Computed values

CdI2-type HfSe$_{2}$, +3% shear strain between [1-100] and [0001] | rVV10 | lowest q = 0 optical phonon frequency ν$_{opt}$ (minus sign if imaginary) 81.89 cm⁻¹
RhPt$_{2}$Zn (Cmmm) | HSE06 | lowest q = 0 optical phonon frequency ν$_{opt}$ (minus sign if imaginary) 73.12 cm⁻¹